Computed values

Q: What does r2SCAN+rVV10 give for RbAg2HfBr8 (space group P-1)?
A: The mean Bader effective charge Q<sub>B</sub> of Rb is 0.87 e, the mean Bader effective charge Q<sub>B</sub> of Ag is 0.58 e, the mean Bader effective charge Q<sub>B</sub> of Hf is 2.33 e and the mean Bader effective charge Q<sub>B</sub> of Br is -0.54 e.

Q: What does r2SCAN+U give for layered LiCrO<sub>2</sub> (space group R-3m, rhombohedral)?
A: The mean Bader effective charge Q<sub>B</sub> of Li is 0.91 e, the mean Bader effective charge Q<sub>B</sub> of Cr is 1.81 e and the mean Bader effective charge Q<sub>B</sub> of O is -1.36 e.

Task: estimate the r2SCAN result for La<sub>6</sub>Ru<sub>3</sub>Bi (space group P2<sub>1</sub>/m, monoclinic).
Answer: mean Bader effective charge Q<sub>B</sub> of La 1.15 e, mean Bader effective charge Q<sub>B</sub> of Ru -1.79 e and mean Bader effective charge Q<sub>B</sub> of Bi -1.55 e

Task: estimate the r2SCAN result for GdCuSn (space group P63mc).
Answer: mean Bader effective charge Q<sub>B</sub> of Gd 1.48 e, mean Bader effective charge Q<sub>B</sub> of Cu -0.58 e and mean Bader effective charge Q<sub>B</sub> of Sn -0.91 e

Task: estimate the r2SCAN+rVV10 result for C<sub>14</sub>H<sub>10</sub>F<sub>2</sub>O<sub>4</sub>S<sub>2</sub> (space group P-1, triclinic).
Answer: mean Bader effective charge Q<sub>B</sub> of C 0.32 e, mean Bader effective charge Q<sub>B</sub> of H 0.07 e, mean Bader effective charge Q<sub>B</sub> of O -1.10 e, mean Bader effective charge Q<sub>B</sub> of S 0.32 e and mean Bader effective charge Q<sub>B</sub> of F -0.69 e

Q: What does r2SCAN give for CaAgAu2Al2 (space group P-3m1)?
A: The mean Bader effective charge Q<sub>B</sub> of Ca is 1.46 e, the mean Bader effective charge Q<sub>B</sub> of Ag is -0.32 e, the mean Bader effective charge Q<sub>B</sub> of Au is -2.14 e and the mean Bader effective charge Q<sub>B</sub> of Al is 1.57 e.

Q: What does r2SCAN give for Ba<sub>2</sub>Ag<sub>3</sub>Zn<sub>4</sub>Sn (space group P-4m2, tetragonal)?
A: The mean Bader effective charge Q<sub>B</sub> of Ba is 1.26 e, the mean Bader effective charge Q<sub>B</sub> of Ag is -0.60 e, the mean Bader effective charge Q<sub>B</sub> of Zn is -0.07 e and the mean Bader effective charge Q<sub>B</sub> of Sn is -0.43 e.

Task: estimate the r2SCAN result for Pd<sub>3</sub>AgB (space group Pm-3m, cubic).
Answer: mean Bader effective charge Q<sub>B</sub> of Pd -0.09 e, mean Bader effective charge Q<sub>B</sub> of Ag 0.15 e and mean Bader effective charge Q<sub>B</sub> of B 0.13 e

Task: estimate the r2SCAN result for LaYbOs<sub>2</sub>Si<sub>2</sub> (space group P4mm, tetragonal).
Answer: mean Bader effective charge Q<sub>B</sub> of La 1.33 e, mean Bader effective charge Q<sub>B</sub> of Yb 1.31 e, mean Bader effective charge Q<sub>B</sub> of Os -1.44 e and mean Bader effective charge Q<sub>B</sub> of Si 0.12 e

Q: What does r2SCAN give for LaGa<sub>4</sub>Al (space group Cmcm, orthorhombic)?
A: The mean Bader effective charge Q<sub>B</sub> of La is 1.38 e, the mean Bader effective charge Q<sub>B</sub> of Ga is -0.59 e and the mean Bader effective charge Q<sub>B</sub> of Al is 0.99 e.

Q: What does r2SCAN give for BiCuHfS<sub>4</sub> (space group Imma, orthorhombic)?
A: The mean Bader effective charge Q<sub>B</sub> of Bi is 1.37 e, the mean Bader effective charge Q<sub>B</sub> of Cu is 0.61 e, the mean Bader effective charge Q<sub>B</sub> of Hf is 2.22 e and the mean Bader effective charge Q<sub>B</sub> of S is -1.05 e.

Q: What does r2SCAN give for Cs<sub>2</sub>PtNpO<sub>6</sub> (space group I4/mmm, tetragonal)?
A: The mean Bader effective charge Q<sub>B</sub> of Cs is 0.88 e, the mean Bader effective charge Q<sub>B</sub> of Pt is 1.40 e, the mean Bader effective charge Q<sub>B</sub> of Np is 2.80 e and the mean Bader effective charge Q<sub>B</sub> of O is -1.00 e.

Q: What does r2SCAN+rVV10 give for Hg<sub>3</sub>Tl<sub>6</sub>SeS<sub>2</sub> (space group C2/m, monoclinic)?
A: The mean Bader effective charge Q<sub>B</sub> of Hg is -0.10 e, the mean Bader effective charge Q<sub>B</sub> of Tl is 0.50 e, the mean Bader effective charge Q<sub>B</sub> of Se is -0.82 e and the mean Bader effective charge Q<sub>B</sub> of S is -0.93 e.

Task: estimate the r2SCAN result for Sc<sub>5</sub>As<sub>2</sub>P<sub>2</sub> (space group Cmce, orthorhombic).
Answer: mean Bader effective charge Q<sub>B</sub> of Sc 1.53 e, mean Bader effective charge Q<sub>B</sub> of As -1.88 e and mean Bader effective charge Q<sub>B</sub> of P -1.93 e

Q: What does r2SCAN give for LaZr2Co9 (space group R-3m)?
A: The mean Bader effective charge Q<sub>B</sub> of La is 1.31 e, the mean Bader effective charge Q<sub>B</sub> of Zr is 1.46 e and the mean Bader effective charge Q<sub>B</sub> of Co is -0.47 e.

Task: estimate the r2SCAN+rVV10 result for ZnScTe (space group R-3m, rhombohedral).
Answer: mean Bader effective charge Q<sub>B</sub> of Zn -0.60 e, mean Bader effective charge Q<sub>B</sub> of Sc 1.59 e and mean Bader effective charge Q<sub>B</sub> of Te -0.99 e

Task: estimate the r2SCAN+rVV10 result for BaSrCu<sub>3</sub> (space group P3m1, trigonal).
Answer: mean Bader effective charge Q<sub>B</sub> of Ba 0.82 e, mean Bader effective charge Q<sub>B</sub> of Sr 0.66 e and mean Bader effective charge Q<sub>B</sub> of Cu -0.49 e

Task: estimate the r2SCAN result for Sr<sub>3</sub>Au (space group Pnma, orthorhombic).
Answer: mean Bader effective charge Q<sub>B</sub> of Sr 0.85 e and mean Bader effective charge Q<sub>B</sub> of Au -2.56 e

Q: What does r2SCAN give for monoclinic Ca<sub>2</sub>Nb<sub>2</sub>O<sub>7</sub>?
A: The mean Bader effective charge Q<sub>B</sub> of Ca is 1.63 e, the mean Bader effective charge Q<sub>B</sub> of Nb is 2.84 e and the mean Bader effective charge Q<sub>B</sub> of O is -1.28 e.

Q: What does r2SCAN+rVV10 give for C<sub>11</sub>H<sub>11</sub>F<sub>2</sub>NO<sub>3</sub> (space group P2<sub>1</sub>, monoclinic)?
A: The mean Bader effective charge Q<sub>B</sub> of C is 0.42 e, the mean Bader effective charge Q<sub>B</sub> of H is 0.16 e, the mean Bader effective charge Q<sub>B</sub> of O is -1.24 e, the mean Bader effective charge Q<sub>B</sub> of N is -1.34 e and the mean Bader effective charge Q<sub>B</sub> of F is -0.67 e.

Task: estimate the r2SCAN+rVV10 result for Zr<sub>2</sub>SbSe<sub>6</sub> (space group C2/m, monoclinic).
Answer: mean Bader effective charge Q<sub>B</sub> of Zr 2.02 e, mean Bader effective charge Q<sub>B</sub> of Sb 1.15 e and mean Bader effective charge Q<sub>B</sub> of Se -0.87 e

Q: What does r2SCAN give for Mg<sub>2</sub>Ag<sub>7</sub>Sn<sub>2</sub>Bi (space group Cmmm, orthorhombic)?
A: The mean Bader effective charge Q<sub>B</sub> of Mg is 1.55 e, the mean Bader effective charge Q<sub>B</sub> of Ag is -0.34 e, the mean Bader effective charge Q<sub>B</sub> of Sn is -0.40 e and the mean Bader effective charge Q<sub>B</sub> of Bi is 0.11 e.

Q: What does r2SCAN+rVV10 give for Ca<sub>6</sub>GaSb<sub>2</sub> (space group P-62m, hexagonal)?
A: The mean Bader effective charge Q<sub>B</sub> of Ca is 1.28 e, the mean Bader effective charge Q<sub>B</sub> of Ga is -3.05 e and the mean Bader effective charge Q<sub>B</sub> of Sb is -2.31 e.

Task: estimate the r2SCAN+rVV10 result for Rb2PaI5Cl (space group I4mm).
Answer: mean Bader effective charge Q<sub>B</sub> of Rb 0.88 e, mean Bader effective charge Q<sub>B</sub> of Pa 2.16 e, mean Bader effective charge Q<sub>B</sub> of I -0.64 e and mean Bader effective charge Q<sub>B</sub> of Cl -0.70 e

Q: What does r2SCAN+U give for Mg<sub>14</sub>CrVO<sub>16</sub> (space group Pmmm, orthorhombic)?
A: The mean Bader effective charge Q<sub>B</sub> of Mg is 1.74 e, the mean Bader effective charge Q<sub>B</sub> of Cr is 1.43 e, the mean Bader effective charge Q<sub>B</sub> of V is 1.45 e and the mean Bader effective charge Q<sub>B</sub> of O is -1.71 e.

Task: estimate the r2SCAN result for CaZnGa (space group C2/m, monoclinic).
Answer: mean Bader effective charge Q<sub>B</sub> of Ca 1.35 e, mean Bader effective charge Q<sub>B</sub> of Zn -0.56 e and mean Bader effective charge Q<sub>B</sub> of Ga -0.79 e

Task: estimate the r2SCAN result for AgZn<sub>2</sub>GaO<sub>4</sub> (space group I-42m, tetragonal).
Answer: mean Bader effective charge Q<sub>B</sub> of Ag 0.57 e, mean Bader effective charge Q<sub>B</sub> of Zn 1.30 e, mean Bader effective charge Q<sub>B</sub> of Ga 1.90 e and mean Bader effective charge Q<sub>B</sub> of O -1.27 e

Q: What does r2SCAN give for BaAu2In2 (space group Pnma)?
A: The mean Bader effective charge Q<sub>B</sub> of Ba is 1.33 e, the mean Bader effective charge Q<sub>B</sub> of Au is -1.03 e and the mean Bader effective charge Q<sub>B</sub> of In is 0.37 e.

Q: What does r2SCAN give for LaMgRhIn3 (space group Pmma)?
A: The mean Bader effective charge Q<sub>B</sub> of La is 1.38 e, the mean Bader effective charge Q<sub>B</sub> of Mg is 1.52 e, the mean Bader effective charge Q<sub>B</sub> of Rh is -1.62 e and the mean Bader effective charge Q<sub>B</sub> of In is -0.43 e.

Task: estimate the r2SCAN+rVV10 result for Cs<sub>4</sub>AgAuSb<sub>2</sub> (space group C2/m, monoclinic).
Answer: mean Bader effective charge Q<sub>B</sub> of Cs 0.70 e, mean Bader effective charge Q<sub>B</sub> of Ag -0.31 e, mean Bader effective charge Q<sub>B</sub> of Au -0.72 e and mean Bader effective charge Q<sub>B</sub> of Sb -0.88 e

Task: estimate the r2SCAN result for ScTiGe (space group P-62m, hexagonal).
Answer: mean Bader effective charge Q<sub>B</sub> of Sc 1.43 e, mean Bader effective charge Q<sub>B</sub> of Ti 0.83 e and mean Bader effective charge Q<sub>B</sub> of Ge -2.26 e

Task: estimate the r2SCAN result for YAu2Zn9 (space group I41/amd).
Answer: mean Bader effective charge Q<sub>B</sub> of Y 1.70 e, mean Bader effective charge Q<sub>B</sub> of Au -1.07 e and mean Bader effective charge Q<sub>B</sub> of Zn 0.05 e